First-principles data

r2SCAN+D4 run on YbPt2 in Fd-3m finished: formation energy from the elements = -1.12 eV atom⁻¹